- rhombohedral YFe₃ (space group R3̄m, rhombohedral), double counting: fixed, bands: r2scan, kelvin: 600: r2SCAN+DMFT at 600 K with a fixed double counting, paramagnetic, with an assumed rate for phonons ρ(T = 600 K) calculated within DMFT 116 micro-ohm cm
- Co3Pt (space group Pm-3m), double counting: fixed, bands: r2scan, kelvin: 600: r2SCAN+DMFT at 600 K with a fixed double counting, paramagnetic, with an assumed rate for phonons ρ(T = 600 K) calculated within DMFT 24 micro-ohm cm
- orthorhombic Sr₃Ru₂O₇ (space group Ccce, orthorhombic): r2SCAN+DMFT at 600 K, paramagnetic, with an assumed rate for phonons ρ(T = 600 K) calculated within DMFT 323 micro-ohm cm
- cubic Mn₃NTe (space group Pm3̄m, cubic), double counting: fixed, bands: r2scan, kelvin: 600: r2SCAN+DMFT at 600 K with a fixed double counting, paramagnetic, with an assumed rate for phonons ρ(T = 600 K) calculated within DMFT 285 micro-ohm cm, DMFT thermopower in the paramagnetic state at 600 K -29 μV/K
- monoclinic MgFe₂As₂ (space group P2/c, monoclinic), double counting: fixed, bands: r2scan, kelvin: 600: r2SCAN+DMFT at 600 K with a fixed double counting, paramagnetic, with an assumed rate for phonons ρ(T = 600 K) calculated within DMFT 261 micro-ohm cm, DFT+DMFT thermopower S(600 K) -20 μV/K
- HfTa7Fe10Sb8 (space group R3m), double counting: fixed, bands: r2scan, kelvin: 600: r2SCAN+DMFT at 600 K with a fixed double counting, paramagnetic, with an assumed rate for phonons ρ(T = 600 K) calculated within DMFT 1955 micro-ohm cm
- CoPt2 (space group I41/amd): r2SCAN+DMFT at 600 K with a fixed double counting, paramagnetic, with an assumed rate for phonons ρ(T = 600 K) calculated within DMFT 39 micro-ohm cm
- Ca2NiN2 (space group I4/mmm), double counting: following, bands: r2scan, kelvin: 600: r2SCAN+DMFT at 600 K, paramagnetic, with an assumed rate for phonons ρ(T = 600 K) calculated within DMFT 248 micro-ohm cm